LAK predicts that TaTi4Pt3 in Cmmm (remark: doubtful: it includes the strain energy of another functional's geometry) has a formation energy referenced to the Cmmm phases of Ta5Pt3 and Ti5Pt3 of -0.496 meV per atom.